Calculations on ZnCl2(010) [Pna21] on top of Si(100) [Fd-3m] with r2SCAN+rVV10 with HSE06 band edges yield an Ev(film) - Ev(substrate) of -3.46 eV and an Ec(film) - Ec(substrate) of 0.992 eV.